DFT results

[DFT (PBEsol)] rutile-type zinc fluoride: calculated electronic band gap = 3.38 eV [measured: band gap = 7.0 eV]
[DFT (PBEsol)] ordered Mg0.5Cd0.25Zn0.25O in P4/mmm, tetragonal: G_VRH = 79.34 GPa, VRH Young's modulus = 204.0 GPa, C11 = 247.9 GPa, C12 = 115.5 GPa, C13 = 112.5 GPa
[WC] ordered AlP0.5As0.5 in R3m, rhombohedral: mean atomic volume = 22.0 Å³ per atom
[DFT (PBEsol)] GdY2N3 in P-3m1: total magnetic moment per atom = 1.17 μB/atom